Computed values

Calculations on the reaction MoO2Cl2 → MoO2Cl* + Cl* at a full inhibitor layer of dichlorodimethylsilane (bound by SiMe2Cl2 → SiC2H6* + 2 Cl*; 2.0 per nm²) on W (110), bare (1.48 nm² cell, gas at 10 Pa) with transition-state theory on rev-vdW-DF2//r²SCAN+rVV10 (remark: not checked against measurements; the inhibitors move aside, over an unknown barrier; with estimated vibrations) yield an Arrhenius activation energy of the reaction from the adsorbed state at 400 °C of 0.11 eV, a log k (base 10, k in s⁻¹) for the surface reaction from the adsorbed state at 400 °C of 12.4, a log10 of the backward rate constant (s⁻¹) at 400 °C of 7.8 and a log10 of the reactive sticking probability at 400 °C of 0.0.
Calculations on the reaction Si-O + HF → Si-F + H-O of one molecule with one Si-O bond in low-density amorphous form of SiO$_2$ (at one 1.62 Å bond picked for a low transition state, with the attacked Si bonded to 4 O, and the leaving O to 2 Si at an angle of 129° to the bond) with r²SCAN+rVV10 (remark: the glass is a bond-switching model) yield a calculated gamma-point energy gap of the simulation cell before exposure to the molecule of 6.31 eV and a calculated zone-centre energy gap of the cell before the neighbouring molecule reacts of 6.30 eV.
Calculations on a Ga atom (with a share of the trapped electrons; neighbours O at 1.84, 1.97 and 2.02 Å; nearest metal Zn at 2.58 Å; 1.48 Å from the defect) at an O vacancy holding one H (charge -1; as H on metal; the missing O was bonded to 1 In and 2 Ga; nearest metals Ga at 1.5 Å, Zn at 1.6 Å, Zn at 2.3 Å, Ga at 2.5 Å and Ga at 3.0 Å) in amorphous form of InGaZnO$_4$ with r²SCAN ΔSCF (remark: not checked against measurements; a learned potential made the glass; metals trap two of the electrons, and in HSE06 such forms are almost never as stable as charge +1; without the cell's charged background, about 0.2 eV higher per unit of positive charge) yield a core-electron binding energy shift ΔCEBE of Ga 2p from the Ga mean in the defect-free film of -0.51 eV.
With PBE0-D3(BJ)/SMD//B3LYP-D4, we obtain for the splitting of the Si–O linkage of Si(NH$_2$)(OH)$_2$-OSiH$_3$ (a molecular model of silicon oxynitride) by the F⁻ anion in aqueous media (3 further explicit waters, etchant at 1 mol/L, associative path) (remark: this method missed its lab check) a ΔG‡ at 25 °C (maximum rise in G from the reactants or any prior minimum) of 60.6 kJ mol⁻¹ and a per-bond log10 TST rate (rate in s⁻¹) for 1 M etchant at T = 25 °C of 2.2.
With r²SCAN, we obtain for cleavage through a sheet of Y on Cu sites in the (111) plane of Cu [Fm-3m] (4.52 Y per nm² or 1 per 4 primitive cells of the plane, neutral cell, cut between atomic planes 2.06 Å apart, with Y on the relaxed surface after cleaving) a work function (of the face with Y) of 2.25 eV.
Calculations on a native Al interstitial in sapphire (Al$_2$O$_3$) (charge +2, spin 1/2, about C3 symmetry, nucleus: O with 4 Al at 1.77 to 2.11 Å, 1.77 Å from the atom with the most spin, mean of 3 alike) with HSE (remark: this charge is never the stable one) yield a ¹⁷O principal hyperfine coupling constant (smallest in magnitude) of -13.8 MHz, an oxygen-17 hyperfine interaction tensor eigenvalue with the middle absolute value of -13.9 MHz, a ¹⁷O principal hyperfine coupling constant (largest in magnitude) of -21.1 MHz and an A$_{iso}$^core(¹⁷O) of 1.34 MHz.
With PBE0-D3(BJ), we obtain for the gas-phase reaction ZrBr3 → ZrBr2 + Br a r(Zr-Br), leaving ligand, reactant geometry of 2.473 Å, a summed Wiberg-Mayer bond order to the departing ligand of 1.07, a relaxed stretching force constant of the bond being broken of 201 N/m, a net charge on the dissociating ligand in the undissociated reactant from Bader analysis of -0.60 e and an electronic dissociation energy to unrelaxed fragments of 462 kJ mol⁻¹.
Calculations on the band of the bend of OH bonded to two Hf (the higher in wavenumber of 2 such; 4 modes per cell) on aminated monoclinic HfO2(001), with 3.8 bridging NH2 and 3.8 bridging OH per nm² (1.1 nm² cell) with GGA-PBEsol (remark: not checked against measurements) yield an out-of-plane IR intensity per cell of 1.8 km/mol.
With ωB97M-V/C-PCM//B3LYP-D4, we obtain for the aqueous cleavage of the Sn-O bond of Sn(OH)3-OGa(OH)2(H2O) (a cluster model of an oxide of In, Ga, Zn or Sn, such as IGZO or ITO) by HF2⁻ (3 further explicit waters, etchant at 1 mol/L, a path on which the metal first binds the new group) (remark: this method missed its lab check; includes the metal's uptake of water; the metal may hold too few waters; forms with a further bridge, which can be much lower, were left out) a relative Gibbs energy of the pre-reactive complex (25 °C, separated reactants as zero) of -71.6 kJ mol⁻¹, a Gibbs free energy change at 25 °C from the separated reactants to transition state 1 (Sn-F bond-forming step) of -20.0 kJ mol⁻¹, a relative free energy of the pre-cleavage intermediate carrying a new non-aqua ligand on the metal (25 °C, sum of isolated reactants set to zero) of -103.4 kJ mol⁻¹, a free energy of the second transition state (Sn–O bond breaking) relative to the isolated reactants at 25 °C of -59.5 kJ mol⁻¹ and a Gibbs free energy change from the separated reactants to the product complex at 25 °C of -111.3 kJ mol⁻¹.
Calculations on the reaction Ru(PhEt)* → Ru(cyclo[C(CHCH3)CHCHCHCHCH])* + H* on Ru(10-11) (PhEt: ethylbenzene) with optB88-vdW//rev-vdW-DF2 (remark: this method puts whole depositions too far uphill) yield a reaction energy with each species adsorbed separately of -0.62 eV.
Calculations on tungsten at the Σ7 (321)[$\bar{1}$11] symmetric tilt grain boundary in body-centered cubic molybdenum (substituting for Mo 2.3 Å from the boundary plane, one solute atom per 0.93 nm²) with r²SCAN (remark: this method missed its lab check) yield an impurity segregation energy with respect to the substitutional position in bulk Mo (negative = attractive) of 0.09 eV.
Calculations on In on Si's site next to Sn on Si's site in diamond cubic Si [Fd-3m] (charge 0, spin 1/2, about C3v symmetry, nucleus: Si with 4 Si at 2.34 to 2.36 Å, 6.14 Å from the atom with the most spin, mean of 3 alike) with HSE (remark: the isotropic part lacks core polarization) yield a smallest-magnitude principal value of the ²⁹Si hyperfine tensor of -4.13 MHz, a ²⁹Si A-tensor principal component of second-largest magnitude of -4.56 MHz and a ²⁹Si A-tensor eigenvalue of greatest magnitude of -15.8 MHz.